Calculated properties

Q: What does LAK on r2SCAN geometries give for an O atom (bonded to 2 In and 2 Zn; 3.91 Å from the defect) at an O vacancy (charge 0; the missing O was bonded to 2 In and 1 Ga; nearest metals In at 1.9 Å, In at 1.9 Å, Ga at 3.0 Å, In at 3.1 Å and Ga at 3.5 Å) in a-InGaZnO4 (remark: such values missed their lab check; a learned potential made the glass)?
A: The ¹⁷O quadrupolar coupling constant C_Q is 1.96 MHz.